When zinc-blende ZnS [F-43m] (+3% biaxial strain in the (001) plane) is calculated with hybrid DFT (HSE06), the theoretical minimum direct band gap is 3.238 eV. When unstrained ZnS (cubic, F-43m) is measured, the band gap is 3.8 eV (single crystal).
We ran DFT (PBE) on MgCdSe2 [P3m1] and found that its volume is 28 Å3/atom.
We ran optB88-vdW on Ag<sub>2</sub>InSb [P-6m2] and found that its D(E) averaged from about 0.2 eV below to about 0.2 eV above E<sub>F</sub> is 0.406 states/eV per atom and its average band velocity magnitude at E<sub>F</sub> is 8.496 10⁵ m/s.
We ran LAK on Al3AsSb2 [P3m1] (-1.5% uniaxial strain along [0001]) and found that its theoretical VBM–CBM gap is 0.9 eV.